Crystal & Case & Method & Nearest-neighbour Cl–Al distance, charge state 0 [angstrom] & Cl displacement from the ideal lattice site, charge state 0 [angstrom] \\
\hline
CuAu-ordered Ga$_{0.5}$Al$_{0.5}$As & chlorine on the arsenic site ($\mathrm{Cl_{As}}$), ordered phase of the alloy & hybrid DFT (HSE06) & 2.31 & 1.06 \\